Simulation summary

HISS predicts that CoSn<sub>4</sub> (P4/nbm) ((001) plane strained biaxially by +0.5%) has a DOS within ~0.2 eV of E<sub>F</sub> of 0.285 states/eV per atom, an energy relative to the unstrained structure of 1.586 meV atom⁻¹ and an average in-plane stress (σ<sub>xx</sub> + σ<sub>yy</sub>)/2 (tensile > 0) of 1.388 GPa.

PET-OMat-S (machine-learned potential) gives CrNi<sub>8</sub> (I4/mmm) a lowest optical phonon frequency at Γ (imaginary shown as negative) of 177.5 cm⁻¹.